Calculated properties

HSE predicts that the Rh 3d5/2 level in tetragonal In3Rh (#136) has a core-level binding energy referenced to the Fermi level of 305.43 eV.
r²SCAN gives the Co 2p core level of W2CoB2 (Immm) (reference: CoTe2, in space group 164) a core-level binding energy referenced to the Fermi level of 778.49 eV, a core-level shift (CLS) of 0.43 eV, an initial-state component of the XPS chemical shift of 0.61 eV and a final-state relaxation component of ΔBE of -0.18 eV.
r²SCAN predicts that the Mg 2p level in rhombohedral Al7Mg6 (#166) (reference: magnesium, in space group 194) has a core-level binding energy referenced to the Fermi level of 49.64 eV, a core-level shift (CLS) of 0.14 eV, an initial-state component of the XPS chemical shift of 0.03 eV and a final-state relaxation component of ΔBE of 0.11 eV.
r²SCAN predicts that the Ni 2p core level of NiGe2 (Cmce) (reference: NiAl, in space group 221) has a core-level binding energy referenced to the Fermi level of 853.12 eV, a core-level shift (CLS) of 0.32 eV, an initial-state component of the XPS chemical shift of 0.39 eV and a final-state relaxation component of ΔBE of -0.07 eV.
r²SCAN predicts that the W 4f core level of YWGe3 (P63/mmc) (reference: tungsten, in space group 229) has a core-level binding energy referenced to the Fermi level of 31.32 eV, a core-level shift (CLS) of -0.08 eV, an initial-state component of the XPS chemical shift of 0.27 eV and a final-state relaxation component of ΔBE of -0.35 eV.
r²SCAN gives the Mo 3d core level of NiAs-type MoN (P63/mmc) (reference: molybdenum, in space group 229) a core-level binding energy referenced to the Fermi level of 228.53 eV, a core-level shift (CLS) of 0.63 eV, an initial-state component of the XPS chemical shift of 0.84 eV and a final-state relaxation component of ΔBE of -0.21 eV.
r²SCAN gives the Te 3d level in monoclinic vanadium(IV) telluride (VTe2) (#12) (reference: NiTe2, in space group 164) a core-level binding energy referenced to the Fermi level of 571.97 eV, a core-level shift (CLS) of -0.65 eV, an initial-state component of the XPS chemical shift of -0.90 eV and a final-state relaxation component of ΔBE of 0.25 eV.
r²SCAN predicts that the Ir 4f level in tetragonal Ir3Si (#140) (reference: iridium, in space group 225) has a core-level binding energy referenced to the Fermi level of 60.39 eV, a core-level shift (CLS) of -0.41 eV, an initial-state component of the XPS chemical shift of -0.51 eV and a final-state relaxation component of ΔBE of 0.10 eV.
r²SCAN gives the Pd 3d core level of ScMgPdGa (F-43m) (reference: palladium, in space group 225) a core-level binding energy referenced to the Fermi level of 336.36 eV, a core-level shift (CLS) of 1.28 eV, an initial-state component of the XPS chemical shift of 0.64 eV and a final-state relaxation component of ΔBE of 0.65 eV.
HSE predicts that the Al 2p3/2 core level of AlTiN2 (P4/mmm) has a core-level binding energy referenced to the Fermi level of 75.49 eV.
r²SCAN predicts that the V 2p level in D022 Pd3V (#139) (reference: vanadium, in space group 229) has a core-level binding energy referenced to the Fermi level of 511.91 eV, a core-level shift (CLS) of -0.19 eV, an initial-state component of the XPS chemical shift of 0.82 eV and a final-state relaxation component of ΔBE of -1.01 eV.
r²SCAN gives the Al 2p core level of MnFeAl12 (Amm2) (reference: aluminium, in space group 225) a core-level binding energy referenced to the Fermi level of 72.55 eV, a core-level shift (CLS) of -0.15 eV, an initial-state component of the XPS chemical shift of -0.32 eV and a final-state relaxation component of ΔBE of 0.17 eV.